Calculated properties

bare Cu(111), bis(cyclopentadienyl)nickel adsorbed on a full inhibitor layer of aniline (bound by aniline → C6H6N* + ½ H2; 5.4 per nm²), 1.48 nm² cell, gas at 10 Pa by transition-state theory on optB88-vdW//r2SCAN+rVV10 (remark: not checked against measurements; with estimated vibrations) => log10 θ_eq of the intact molecule at 250 °C, neglecting reactions -8.3
bare TiN(100), Co(CO)3(NO) adsorbed, 1.16 nm² cell by r2SCAN+rVV10 (remark: its electronic state is in doubt; the adsorbed molecule has a nearly broken bond) => closest approach of the molecule's N to any surface Ti atom 1.87 Å, closest approach of the molecule's O to any surface Ti atom 1.91 Å, closest approach of the molecule's Co to any surface Ti atom 2.92 Å, maximum Co-N bond elongation upon adsorption 23 %, q_Bader of the adsorbed molecule -1.91 e
bare W(110) slab, reaction Mo(cht)(CO)3 → C10H7MoO3* + H* (by C-H scission; Mo(cht)(CO)3 = tricarbonyl(cycloheptatriene)molybdenum) at a full inhibitor layer of butanethiol (bound by BuSH → C4H9S* + ½ H2; 6.1 per nm²), supercell area 1.48 nm², p_gas = 10 Pa by transition-state theory on rev-vdW-DF2//r2SCAN+rVV10 (remark: not checked against measurements; from a constrained structure, not a true saddle; the inhibitors move aside, over an unknown barrier; with estimated vibrations) => log10 γ (γ = reaction probability per collision) at 250 °C -76.3
a-HfO2 with a surface OH coverage of 6.7 per nm², reaction O-H* + Hf(OiPr)4 → O-Hf(OiPr)3* + iPrOH (Hf(OiPr)4 = tetraisopropoxohafnium), cell footprint 2.39 nm² by HSE06-D3(BJ)//r2SCAN+rVV10 (remark: r2SCAN+rVV10 missed its lab check on barriers; one patch of a glass that a learned potential made) => reaction barrier from the adsorbed state 0.81 eV, transition-state energy relative to the separated reactants -2.70 eV